HSE06 run on ZrCu2Ba2S5 (space group C2/m) finished: magnetic moment = 0.00 μB/atom
r2SCAN+rVV10 run on AgCuHgGeS4 (space group I-4) finished: magnetic moment = 0.00 μB/atom
r²SCAN run on TcTl2Cl6 (space group Fm-3m) finished: magnetic moment = 0.00 μB/atom
r²SCAN run on Al4GeO7 (space group Pmn21) finished: magnetic moment = 0.00 μB/atom
r²SCAN run on Ga8SiO14 (space group Pmc21) finished: magnetic moment = 0.00 μB/atom
r²SCAN run on Ni2Eu2SiC (space group Immm) finished: magnetic moment = 0.00 μB/atom
r2SCAN+rVV10 run on half-Heusler BiCoHf finished: magnetic moment = 0.00 μB/atom
r²SCAN run on ScRh6P4 (space group P-6) finished: magnetic moment = 0.00 μB/atom